DFT results

Compound	System	Method	Remark	Result
Si at the Σ3 (111)[1-10] symmetric tilt grain boundary in fcc Cu	one solute atom per 0.66 nm²	r2SCAN	not checked against measurements	surface segregation energy from a substitutional site in bulk Cu, solute at its most stable site on either fracture surface (negative if bound) -0.46 eV
Sb at the coincidence interface of Cu(111) with β-Si3N4(0001)	one solute atom per 0.50 nm², matched at 9:1 surface cells, rotated by 0°, Si3N4 strained by -0.3% and -0.3%	r2SCAN	not checked against measurements; an idealized interface, with no sites tried inside the Si3N4; the conductor would break within itself first; the fracture surfaces are metastable; includes a transfer of charge that parted faces wouldn't have	solute segregation energy to the free Si3N4 fracture surface relative to a substitutional site in bulk Cu (negative if bound) -1.08 eV
Sn at the coincidence boundary between Cu (111) and 3C-SiC (-1-1-1) terminated by C	Γ = 1/0.72 atoms/nm², 13:9 interface supercell, twisted by 13.9°, SiC lattice strained -1.4% and -1.4%	r2SCAN	not checked against measurements; an idealized interface, with no sites tried inside the SiC; includes a transfer of charge that parted faces wouldn't have	solute segregation energy to the free SiC fracture surface relative to a substitutional site in bulk Cu (negative if bound) -2.22 eV
In at the Cu(111)/TaN(0001) coincidence interface with Ta-terminated WC-type TaN	Γ = 1/0.66 atoms/nm², 4:3 interface supercell, twisted by 30°, TaN lattice strained -0.6% and -0.6%	r2SCAN	not checked against measurements; an idealized interface, with no sites tried inside the TaN; the host has moments that may be an artifact; the conductor would break within itself first	free-surface segregation energy in copper, solute on the Cu fracture surface, referenced to a bulk substitutional site (negative if bound) -1.24 eV